r2SCAN+rVV10//rev-vdW-DF2 predicts that the elementary step Nb(CH3)3Cl2* → Nb(CH3)3Cl* + Cl* on NbSi2(10-12) (Si termination) with N(CH3)2 pre-adsorbed at 3.3 per nm² (1.53 nm² surface supercell) (remark: the same calculation in rev-vdW-DF2 missed its lab check on clean surfaces' barriers; the layer rearranges into a higher form than its reference, and a lower one may exist; the surface itself rearranges; the search may have missed a lower arrangement of the layer) has an E_a from the adsorbed reactant of 0.30 eV. r2SCAN+rVV10//rev-vdW-DF2 gives HCOO(ads) → CO2(ads) + H(ads) on the Rh(100) surface (remark: the same calculation in rev-vdW-DF2 missed its lab check) an E_a from the adsorbed reactant of 0.46 eV.